DFT results

Q: What does DFT (LDA) give for r-BN?
A: The bulk elastic modulus is 143 GPa.
Experiment gives it a bulk modulus of 33.4 GPa (rhombohedral, energy-dispersive XRD).